Computed values

With GGA-PBEsol, we obtain for CsBiMo2O8 [P-3m1, No. 164] (remark: without LO-TO splitting) a highest phonon wavenumber at q = 0 (without LO–TO splitting) of 941 cm⁻¹.
Calculations on KCuTiN2 [P-4m2, No. 115] (+1% biaxial (001) strain at constant perpendicular cell length) with DFT-LDA (remark: without LO-TO splitting) yield a highest phonon wavenumber at q = 0 (without LO–TO splitting) of 547 cm⁻¹.
Calculations on Al4PN3 [P-43m, No. 215] with GGA-PBE (remark: without LO-TO splitting) yield a highest phonon wavenumber at q = 0 (without LO–TO splitting) of 582 cm⁻¹.
With PET-OMat-S (machine-learned potential), we obtain for Ge3Hf3N8 [Pm, No. 6] (remark: without LO-TO splitting) a highest phonon wavenumber at q = 0 (without LO–TO splitting) of 850 cm⁻¹.
Calculations on LaBiAl2O6 [I-42m, No. 121] with MACE-MPA-0 (machine-learned potential) (remark: without LO-TO splitting) yield a highest phonon wavenumber at q = 0 (without LO–TO splitting) of 711 cm⁻¹.
Calculations on ZrTi6N7 [C2/m, No. 12] with SevenNet-l3i5 (machine-learned potential) (remark: without LO-TO splitting) yield a highest phonon wavenumber at q = 0 (without LO–TO splitting) of 604 cm⁻¹.
With PET-OMat-S (machine-learned potential), we obtain for Co2PtNi [Pmmm, No. 47] (remark: without LO-TO splitting) a highest phonon wavenumber at q = 0 (without LO–TO splitting) of 238 cm⁻¹.
With GGA-PBE, we obtain for ScGa2N3 [P3m1] (remark: without LO-TO splitting) a highest phonon wavenumber at q = 0 (without LO–TO splitting) of 667 cm⁻¹.
Calculations on MgMnF4 [Cmmm, No. 65] with PET-OMat-S (machine-learned potential) (remark: without LO-TO splitting) yield a highest phonon wavenumber at q = 0 (without LO–TO splitting) of 473 cm⁻¹.
Calculations on PtNi2RuAl2 [P4mm] with PET-OMat-S (machine-learned potential) (remark: without LO-TO splitting) yield a highest phonon wavenumber at q = 0 (without LO–TO splitting) of 335 cm⁻¹.
Calculations on rhombohedral K2Sn2O3 [R-3m, No. 166] with GGA-PBE (remark: without LO-TO splitting) yield a highest phonon wavenumber at q = 0 (without LO–TO splitting) of 661 cm⁻¹.
With PET-OMat-S (machine-learned potential), we obtain for B2 NiAl (under uniaxial strain of -1.6% in the [001] direction) (remark: without LO-TO splitting) a highest phonon wavenumber at q = 0 (without LO–TO splitting) of 296 cm⁻¹.